Computed values

| crystal | symmetry | case | functional | result |
|---|---|---|---|---|
| Sc3PdAg2 | P4/mmm | - | PBEsol | ρλ figure of merit for basal-plane transport 9.071 10⁻¹⁶ Ω m²; ρ0 × λ (∥ c) 11.19 10⁻¹⁶ Ω m²; νH 0.354; longitudinal sound speed in the polycrystalline material 4.630 km/s; shear sound speed (polycrystalline) 2.199 km/s; θD from elastic constants 277.5 K |
| ZnRh2Mo | I4/mmm | in the TaRh2Zn lattice | r2SCAN | ρλ figure of merit for basal-plane transport 13.86 10⁻¹⁶ Ω m²; ρ0 × λ (∥ c) 7.129 10⁻¹⁶ Ω m² |
| Au3Ir | I4/mmm | in the IrPt3 lattice | SOGGA | ρλ figure of merit for basal-plane transport 7.681 10⁻¹⁶ Ω m²; ρ0 × λ (∥ c) 9.715 10⁻¹⁶ Ω m² |
| NiZr2Y | P4mm | - | r2SCAN | ρλ figure of merit for basal-plane transport 13.29 10⁻¹⁶ Ω m²; ρ0 × λ (∥ c) 26.31 10⁻¹⁶ Ω m² |
| copper(II) oxide | P42/mmc | in the AgO lattice | PBEsol | ρλ figure of merit for basal-plane transport 20.04 10⁻¹⁶ Ω m²; ρ0 × λ (∥ c) 10.55 10⁻¹⁶ Ω m² |
| trigonal barium silicide | - | P = 6 GPa | r2SCAN | ρλ figure of merit for basal-plane transport 17.91 10⁻¹⁶ Ω m²; ρ0 × λ (∥ c) 26.46 10⁻¹⁶ Ω m² |
| Y3IrAg2 | P-3m1 | - | PBEsol | ρλ figure of merit for basal-plane transport 11.71 10⁻¹⁶ Ω m²; ρ0 × λ (∥ c) 12.34 10⁻¹⁶ Ω m²; νH 0.338; longitudinal sound speed in the polycrystalline material 4.063 km/s; shear sound speed (polycrystalline) 2.008 km/s; θD from elastic constants 241.3 K |
| GaZn2Rh | P4/mmm | in the RhCu2Ga lattice | PBEsol | ρλ figure of merit for basal-plane transport 7.945 10⁻¹⁶ Ω m²; ρ0 × λ (∥ c) 7.722 10⁻¹⁶ Ω m² |
| ScZn2Ga | P4/mmm | - | r2SCAN | ρλ figure of merit for basal-plane transport 9.365 10⁻¹⁶ Ω m²; ρ0 × λ (∥ c) 8.598 10⁻¹⁶ Ω m² |
| rock-salt hafnium mononitride | Fm-3m | (111) plane strained biaxially by -1% | r2SCAN+D3(BJ)-ATM+SOC | ρλ figure of merit for basal-plane transport 6.873 10⁻¹⁶ Ω m²; ρ0 × λ (∥ c) 6.755 10⁻¹⁶ Ω m²; strain-induced change in total energy 3.534 meV/atom; average in-plane normal stress (+ tensile, − compressive) -4.961 GPa |
| fcc elemental silver | - | +1.6% [111] uniaxial strain | r2SCAN | ρλ figure of merit for basal-plane transport 8.489 10⁻¹⁶ Ω m²; ρ0 × λ (∥ c) 8.673 10⁻¹⁶ Ω m²; strain-induced change in total energy 1.485 meV/atom; σ (uniaxial, tension positive) 1.980 GPa |
| AlZnBa2 | R3m | - | PBEsol | ρλ figure of merit for basal-plane transport 21.77 10⁻¹⁶ Ω m²; νH 0.323 |
| SrPdCu4 | P-6m2 | - | PBEsol | ρλ figure of merit for basal-plane transport 17.05 10⁻¹⁶ Ω m²; ρ0 × λ (∥ c) 15.74 10⁻¹⁶ Ω m²; νH 0.313; longitudinal sound speed in the polycrystalline material 4.574 km/s; shear sound speed (polycrystalline) 2.385 km/s; θD from elastic constants 316.5 K |
| NbZr2 | I4/mmm | in the Ta2Nb lattice | r2SCAN | ρλ figure of merit for basal-plane transport 4.501 10⁻¹⁶ Ω m²; ρ0 × λ (∥ c) 7.559 10⁻¹⁶ Ω m² |
| AlIr2TaCa | I-4m2 | - | PBEsol | ρλ figure of merit for basal-plane transport 15.28 10⁻¹⁶ Ω m²; ρ0 × λ (∥ c) 13.19 10⁻¹⁶ Ω m²; νH 0.378; longitudinal sound speed in the polycrystalline material 4.265 km/s; shear sound speed (polycrystalline) 1.890 km/s; θD from elastic constants 238.2 K |
| yttrium monotelluride | P4/nmm | in the ScTe lattice | r2SCAN | ρλ figure of merit for basal-plane transport 14.67 10⁻¹⁶ Ω m²; ρ0 × λ (∥ c) 53.50 10⁻¹⁶ Ω m² |